freestanding (110)-oriented film of rocksalt ZnO (Fm-3m, 5 cation layers thick), no adsorbates by one-shot HSE06 on r²SCAN+rVV10 orbitals and geometries (remark: not checked against measurements) => energy of the crystal that it was cut from relative to the bulk wurtzite (P63mc) phase 256.7 meV per cation